Calculated properties

Task: estimate the PBE+D3(BJ) result for neutral V<sub>P</sub> (next to 3 Mo) in ordered W<sub>0.5</sub>Mo<sub>0.5</sub>PCl (P3m1) (24-site supercell) (remark: doubtful).
Answer: net spin moment of the cell 0.235 μB and largest spin moment on one atom 0.064 μB

Q: What does r2SCAN give for the (0 1 0) facet of ordered W<sub>0.5</sub>Mo<sub>0.5</sub>GeSi (Cm) (9.8 Å thick film) (remark: doubtful: it includes the strain energy of another functional's geometry)?
A: The surface energy is 2.44 J/m².

Task: estimate the PBE+D3(BJ) result for a sheet of HfSSe (P3m1) (3 layers).
Answer: ionization potential 5.67 eV

Q: What does r2SCAN give for a neutral Ni-on-Pt antisite in FePtNi6 (Fm-3m) (32-atom cell, from the pure elements)?
A: The formation energy is 0.53 eV.

Q: What does PBE give for the (0 1 0) facet of LiCoF<sub>4</sub> (P2<sub>1</sub>/c) (7.2 Å thick film) (remark: not the ground state)?
A: The electron affinity is 7.33 eV.

Q: What does PBE give for a (100) film of MoSi<sub>2</sub> (approx. thickness 8 Å, V instead of the outermost Mo)?
A: The net magnetic moment is 0.18 μB per atom.

Task: estimate the LDA result for the (010) surface of TiO2-II (Pbcn) (8.1 Å film).
Answer: mean distance to the nearest neighbour 1.829 Å, distance between the film's outermost nuclei 6.968 Å and shortest distance between two atoms 1.791 Å

Task: estimate the PBE result for Te<sub>As</sub> (next to 4 Ga) in Ga<sub>2</sub>AlNAs<sub>2</sub> (Imm2) (substituted fraction x = 1/10).
Answer: substitution energy 0.73 eV

Q: What does LDA give for anatase IrO<sub>2</sub> (I4<sub>1</sub>/amd)?
A: The density of states within about 0.2 eV of the Fermi level is 0.587 states/eV per atom.

Q: What does LDA give for a (010) film of TaTiSi2 (about 10 Å thick (on the ordered crystal's own axes), with V for the outermost Ta)?
A: The density of states at the Fermi level is 0.642 states/eV per atom, the spin polarisation near the Fermi level is 11.00 % and the largest spin moment on one atom is 1.278 μB.

Q: What does GFN1-xTB (tight binding) give for Bi<sub>Se</sub> in a sheet of NbSSe (substituted fraction x = 1/12) (remark: doubtful: the average over energy may be far from the value at the Fermi level itself, and can even change the other way)?
A: The density of states within about 0.4 eV of the Fermi level is 0.940 states/eV per atom.

Task: estimate the r2SCAN result for Sb<sub>Hf</sub> in HfNi<sub>3</sub> (P6<sub>3</sub>/mmc) (substituted fraction x = 1/6).
Answer: density of states within about 0.4 eV of the Fermi level 0.487 states/eV per atom

Task: estimate the PBE result for the (1 0 0) facet of HfW (Cmmm) (10.0 Å thick film).
Answer: surface energy 2.26 J/m²

Q: What does PBE give for BaCu2O2 (I41/amd)?
A: The computed band gap is 1.43 eV.

Task: estimate the r2SCAN result for the (0 0 1) facet of MgO (8.3 Å thick film).
Answer: electron affinity 1.20 eV
In the lab, MgO (Fm-3m) shows an electron affinity of 1 eV.

Task: estimate the PBE result for the (11-20) surface of Ni3Cu3Al2 (R-3m) (4.1 Å film).
Answer: work function 4.71 eV